clean Si(001)-2×1, reaction GeH4(g) → GeH3* + H* (dissociative adsorption) at the two atoms of one dimer (bare Si and bare Si), 2.36 nm² cell; r2SCAN+rVV10 (remark: not checked against measurements); adsorption energy before reaction (negative if bound): -0.45 eV; reaction energy (from the separated reactants to the product): -2.36 eV
Si0.5Ge0.5(100)-(2×1), with one Cl on each dimer atom, etch step (*Si)2GeCl2 + Cl2(g) → (*Si)GeCl3 + *SiCl (Cl2 breaking the Ge-Si back bond; once the site has reacted with 1 Cl2), at a site where one Ge atom starts bonded to Cl at 2.14, Cl at 2.24, Si at 2.37, Si at 2.46 Å, 1.22 nm² cell; r2SCAN+rVV10 (remark: not checked against measurements; includes the strain of a crowded layer; one random arrangement of the alloy); adsorption energy before reaction (negative if bound): -0.21 eV; reaction energy (from the separated reactants to the product): -2.51 eV
α-cristobalite SiO2(101) with 4.9 single Si-OH groups per nm², etch step (*NH)(*O)2SiF + H(g) → (*O)2SiHF + *NH• (H• breaking the Si-N back bond, from the Si side; NH in place of one of the site's O neighbours), cell area 1.63 nm²; rev-vdW-DF2//r2SCAN+rVV10 (remark: not checked against measurements); adsorption energy before reaction (negative if bound): -0.07 eV
Ge(111) capped by a monolayer of Cl, one on each topmost Ge, etch step H(g) → H (on its neighbour Ge), with none of the surface's bonds parted (the first reaction of H• near the Ge-Ge back bond of (*Ge)3GeCl), cell area 1.25 nm²; rev-vdW-DF2//r2SCAN+rVV10 (remark: not checked against measurements); adsorption energy before reaction (negative if bound): -0.06 eV; reaction energy (from the separated reactants to the product): -0.53 eV
clean Si0.75Ge0.25(001)-2×1, strained to the lattice of Si (−1.0%), reaction SiH3CH3(g) → SiH2CH3* + H* (dissociative adsorption) at the two atoms of one dimer (bare Ge and bare Ge), 2.36 nm² cell; rev-vdW-DF2//r2SCAN+rVV10 (remark: not checked against measurements; one random arrangement of the alloy); adsorption energy before reaction (negative if bound): -0.48 eV; reaction energy (from the separated reactants to the product): -1.35 eV
OH-terminated β-Ga2O3(010) with 5.8 terminal OH/nm² plus 5.8 bridging OH/nm², reaction O-H* + ZrCl4 → O-ZrCl3* + HCl (first ligand exchange), surface supercell of 1.37 nm²; r2SCAN+rVV10 (remark: not checked against measurements); adsorption energy before reaction (negative if bound): -2.45 eV; reaction energy (from the separated reactants to the separated products, at the best site found): -1.93 eV
Si3N4 (amorphous, surface NH2: 4.3 nm⁻², surface NH: 4.3 nm⁻²), etch step (*N)SiF3 + HCl(g) → *NH + SiClF3(g) (HCl breaking the last Si-N back bond; once the site has reacted with 2 HF), Si site with initial Si-F bond lengths of 1.58, 1.58 and 1.58 Å and Si-N of 1.67 Å, cleavage of the 1.67 Å bond, 1.16 nm² surface cell; HSE06-D3(BJ)//r2SCAN+rVV10 (remark: not checked against measurements; one patch of a glass that a learned potential made; one site of one small amorphous model; the surface is metastable, as it has a lower form); adsorption energy before reaction (negative if bound): -0.28 eV
clean, fully strained Si0.25Ge0.75(001)-2×1, lattice-matched in plane to Si (strain −3.0%), reaction PH3(g) → PH2* + H* (dissociative adsorption) at the two atoms of one dimer (bare Si and bare Si), surface supercell of 2.36 nm²; RPBE//r2SCAN+rVV10 (remark: not checked against measurements; one random arrangement of the alloy); adsorption energy before reaction (negative if bound): -0.58 eV; reaction energy (from the separated reactants to the product): -1.60 eV
bare amorphous HfO2, etch step CH2F2(g) → CH2F (on 1 Hf and 1 O) + F (on 1 Hf) (CH2F2 breaking its C-F bond), 1.19 nm² cell; r2SCAN+rVV10 (remark: not checked against measurements; one patch of a glass that a learned potential made); adsorption energy before reaction (negative if bound): -0.96 eV; reaction energy (from the separated reactants to the product): -3.06 eV
hydroxylated wurtzite ZnO(0001) surface with a bridging OH density of 5.6 nm⁻², reaction O-H* + SnMe(NMe2)3 → O-SnMe(NMe2)2* + HNMe2 (first ligand exchange), surface supercell of 1.08 nm²; RPBE//r2SCAN+rVV10 (remark: not checked against measurements; the polar slab has an unscreened field); adsorption energy before reaction (negative if bound): 0.40 eV; reaction energy (from the separated reactants to the separated products): -0.16 eV; reaction energy (from the separated reactants to the adsorbed products, before desorption): 0.24 eV; desorption energy of the gaseous product: -0.40 eV
otherwise H-covered GaN(0001), reaction NH3(g) + CH3* → NH2* + CH4(g) (exchange with a surface group; the molecule's H atom bonds to the surface group's C atom, and the rest of the molecule stays on the surface) at a surface Ga atom, H on three top atoms in four, a neighbouring Ga bears H, 1.05 nm² cell; ωB97M-V//r2SCAN+rVV10 (remark: not checked against measurements); adsorption energy before reaction (negative if bound): -1.98 eV; reaction energy (from the separated reactants to the separated products): -0.68 eV; reaction energy (from the separated reactants to the adsorbed products, before desorption): -0.67 eV